Calculated properties

## Be2AlGaSi2As6 [P1]
DFT (r2SCAN) results
cell volume per atom: 20.2 A^3/atom